According to HSE06 + one-dimensional multiphonon theory, Ge on Si's site next to Mg on Si's site in 4H-SiC (P63mc) (on the hexagonal site of Si and the quasi-cubic site of Si, net spin 3 μB at charge +1 and 2 μB at charge 0) (remark: the pair isn't bound at some charges; such values missed their lab check badly, and real capture can be far faster) has a direct multiphonon capture cross-section at 300 K (hole capture at charge 0) of 3.2e-15 cm², a direct multiphonon capture cross-section at 150 K (hole capture at charge 0) of 4.6e-15 cm², a direct multiphonon capture cross-section at 450 K (hole capture at charge 0) of 2.6e-15 cm², a direct multiphonon capture coefficient at 300 K (hole capture at charge 0) of 3e-08 cm³/s and an activation energy of the capture cross-section near 300 K (hole capture at charge 0) of -0.01 eV.
At the r²SCAN + one-dimensional multiphonon theory with HSE06 coupling level, a substitutional Al impurity at the Hf site in o-hafnium oxide (Pca2_1, No. 29) (net spin 1 μB at charge 0 and 0 μB at charge -1) (remark: the same atoms are lower as another defect; from an extrapolated curve; near or past the s-wave limit, so it only shows fast capture; such values missed their lab check badly, and real capture can be far faster) shows a direct multiphonon capture cross-section at 300 K (hole capture at charge -1) of 7.1e-15 cm².